We ran HSE06 on chalcopyrite CuBSe₂ (-0.5% biaxial strain in the (100) plane) and found that its calculated direct gap Eg,dir is 2.377 eV, its median photon energy hν for optical transitions is 6.320 eV, its strain energy Es is 0.438 meV per atom and its ⟨σ∥⟩ (tension positive) is -0.748 GPa.